First-principles data

1. BaPt3Ga2 [P6/mmm]: r2SCAN meta-GGA net magnetization 0.0 μB per atom
2. CaBiTaO<sub>5</sub> [P2<sub>1</sub>/c, monoclinic]: HSE06 hybrid DFT net magnetization 0.0 μB per atom
3. CaMg<sub>11</sub>Al [C2/m, monoclinic]: revTPSS net magnetization 0.0 μB per atom
4. Pr<sub>2</sub>GeS [P4/mmm, tetragonal]: r2SCAN meta-GGA (remark: 4f moments left out) net magnetization 0.0 μB per atom
5. Cs2Co3S4 [Ibam]: r2SCAN meta-GGA net magnetization 0.0 μB per atom
6. Cs<sub>2</sub>Mg<sub>3</sub>SnP<sub>4</sub> [Ibam, orthorhombic]: r2SCAN meta-GGA net magnetization 0.0 μB per atom
7. ZrNb2 [I4/mmm]: r2SCAN meta-GGA net magnetization 0.0 μB per atom
8. Hf<sub>2</sub>AsTe<sub>2</sub> [R-3m, rhombohedral]: optB86b-vdW net magnetization 0.0 μB per atom
9. Sc5CuIn3 [P63/mcm]: r2SCAN+rVV10 net magnetization 0.0 μB per atom
10. CaGa<sub>2</sub>O(BO<sub>3</sub>)<sub>2</sub> [R32, rhombohedral]: HSE06 hybrid DFT net magnetization 0.0 μB per atom
11. Cs<sub>3</sub>Bi<sub>7</sub>Se<sub>12</sub> [Cm, monoclinic]: r2SCAN+rVV10 net magnetization 0.0 μB per atom
12. Li<sub>4</sub>Ca<sub>2</sub>MgSi<sub>2</sub>N<sub>6</sub> [C2/m, monoclinic]: r2SCAN+rVV10 net magnetization 0.0 μB per atom
13. Cd3TeS2 [Cc]: r2SCAN+rVV10 net magnetization 0.0 μB per atom
14. Al<sub>2</sub>CO [P6<sub>3</sub>mc, hexagonal]: r2SCAN+rVV10 net magnetization 0.0 μB per atom
15. Sc<sub>2</sub>GeO<sub>2</sub> [I4/mmm, tetragonal]: r2SCAN meta-GGA net magnetization 0.0 μB per atom
16. Ca<sub>6</sub>Pt<sub>5</sub> [Immm, orthorhombic]: r2SCAN meta-GGA net magnetization 0.0 μB per atom
17. Hf<sub>2</sub>AlN MAX phase [P6<sub>3</sub>/mmc, hexagonal]: revTPSS net magnetization 0.0 μB per atom
18. Sc<sub>7</sub>VB<sub>16</sub> [P6/mmm, hexagonal]: r2SCAN meta-GGA net magnetization 0.0 μB per atom
19. URu2Zn [P4/mmm]: r2SCAN meta-GGA net magnetization 0.1 μB per atom
20. Fe3Co4Si [R-3m]: r2SCAN meta-GGA net magnetization 2.0 μB per atom
21. ScTi2Sn [Cmcm]: r2SCAN+rVV10 net magnetization 0.0 μB per atom
22. Y<sub>3</sub>Sc [P6<sub>3</sub>/mmc, hexagonal]: r2SCAN meta-GGA net magnetization 0.7 μB per atom
23. 1T-ZrTe<sub>2</sub>: rVV10 net magnetization 0.0 μB per atom
24. LiScCr<sub>2</sub>O<sub>8</sub> [C2/m, monoclinic]: r2SCAN+U net magnetization 0.0 μB per atom
25. FeVTe<sub>2</sub> [P2<sub>1</sub>/c, monoclinic]: r2SCAN meta-GGA (remark: the magnetic order is undecided) net magnetization 0.0 μB per atom
26. Tb(SeO3)Cl [Pnma]: r2SCAN+rVV10 (remark: 4f moments left out) net magnetization 0.0 μB per atom
27. Zr<sub>3</sub>N<sub>2</sub> [R-3c, rhombohedral]: r2SCAN meta-GGA net magnetization 0.0 μB per atom
28. Ag<sub>2</sub>NiAlF<sub>7</sub> weberite: r2SCAN+U net magnetization 0.0 μB per atom; vs lab value: saturation moment per atom = 0.00755 μB (spontaneous moment, extrapolated to 0 K, magnetisation)
29. Sc<sub>36</sub>Co<sub>13</sub>In<sub>5</sub> [C2/m, monoclinic]: r2SCAN meta-GGA (remark: the magnetic order is undecided) net magnetization 0.0 μB per atom
30. cubic RuO<sub>4</sub>: r2SCAN meta-GGA net magnetization 0.0 μB per atom
31. ZrFe<sub>4</sub>Al<sub>8</sub> [I4/mmm, tetragonal]: r2SCAN meta-GGA net magnetization 0.5 μB per atom
32. Zr<sub>2</sub>NiAs<sub>2</sub> [P6<sub>3</sub>/mmc, hexagonal]: r2SCAN meta-GGA net magnetization 0.0 μB per atom